With HSE06 on r²SCAN geometries, we obtain for a Zn atom (bonded to 5 O at 1.91 to 2.34 Å) in amorphous In-Ga-Zn oxide (In:Ga:Zn = 2:1:2) (defect-free, quenched sample 3) (remark: such values missed their lab check; a learned potential made the glass) a ⁶⁷Zn quadrupole coupling C_Q (eQV_zz/h) of -24.9 MHz.
Calculations on a free-standing (001) film of 6 cation layers cut from polar orthorhombic (Pca21) HfO2 (polar axis c, with 1 H2O taken up on each face per 26 Å² cell, faces named by its polarization as cut) with HSE06 on r²SCAN+rVV10 geometries (remark: not checked against measurements; the film left that phase as it relaxed, and what it became depends on the search; sensitive to the arrangement of H; the k-mesh can miss a band edge) yield an ionisation energy of the positively polarised face of 7.60 eV, a VBM depth below the vacuum level of the negative polar face of 7.60 eV, an electron affinity (EA) on the face with positive polarisation charge of 1.89 eV, an E_vac − E_CBM at the negative polar face of 1.89 eV and a computed band gap Eg (counting any surface states) of 5.7 eV.
Calculations on polar orthorhombic (Pca21) ZrO2 with Ga on 6.25% of the cation sites and Ta on 6.25% of the cation sites (stress-free, one quasi-random Zr28Ga2Ta2O64 cell) with r2SCAN meta-GGA (remark: not checked against measurements) yield a Hill average of the bulk modulus, KH of 182 GPa and a polycrystalline shear modulus in the Hill approximation of 95 GPa.
Calculations on a freestanding 1.24 nm thick membrane with (100) surface orientation, made of cubic cobalt disilicide (space group Fm3̄m) (9 atomic planes, top and bottom surfaces terminated by silicon) with r2SCAN meta-GGA yield a N(EF) of 0.460 states/(eV atom).
Calculations on H loss from cyclo[CCHCHCHCHCH]* to the surface, giving cyclo[CCCHCHCHCH]* + H*, on Rh(111) with RPBE//rev-vdW-DF2 yield an activation barrier relative to the adsorbed reactant of 0.56 eV.
With r²SCAN+rVV10, we obtain for one Ag atom on a free-standing 1H-MoSe₂ sheet with an O impurity on one Se site of the upper surface (activated state for permeation through the membrane) a signed height from the midplane of the layer, positive above of -0.24 angstrom, a net Bader charge of Ag of 0.07 e, a site-projected moment of Ag (Hirshfeld scheme) of 0.03 μB, a N↑ − N↓ of 1 μB, a shortest Ag–Se distance d_min of 2.44 angstrom and a shortest Ag–Mo distance d_min of 2.53 angstrom.
Calculations on dissociative electron ionisation of isolated CF₃CH₂CH₃ (products: CF₃, C₂H₅⁺, 2 e⁻) (parent molecule: 1,1,1-trifluoropropane) with ωB97M-V//ωB97X-D3(BJ) yield a thermochemical threshold Eth(0 K) of 12.36 eV.
With PBEsol (partly with r²SCAN force constants) + T-matrix and Boltzmann transport, we obtain for a sulfur-for-oxygen substitution in wurtzite beryllia (space group P6₃mc) (defect charge q = 0, n_def = 1 × 10^20 cm^-3, orientation-averaged) (remark: the same calculation in r2SCAN missed its lab check) a phonon thermal conductivity at 200 K of 353 W/mK, a phonon thermal conductivity at 400 K of 167 W/mK and a phonon thermal conductivity at 600 K of 112 W/mK.